Rh5Cu2 (Immm), +2.4% uniaxial strain along [001], other dimensions held by r²SCAN => mean distance to the nearest neighbour 2.661 Å, shortest distance from Rh to its first shell of neighbours 2.659 Å, longest distance from Rh to its first shell of neighbours 2.727 Å
ZrPt4Se8Te2 (P3m1), on the lattice of VPt4Se8Te2 by rVV10 => mean distance to the nearest neighbour 2.621 Å, mean distance from the Zr site to its 6 nearest neighbours 2.816 Å
CdLa3O4 (R-3m), cell fixed to that of Cm3CdO4 by GGA-PBEsol => mean distance to the nearest neighbour 2.451 Å, mean distance from the La site to its 6 nearest neighbours 2.451 Å
CoMg2Ca (Cmcm), in the CaMg2Ir lattice by r²SCAN => mean distance to the nearest neighbour 2.783 Å, mean distance from the Co site to its 9 nearest neighbours 2.818 Å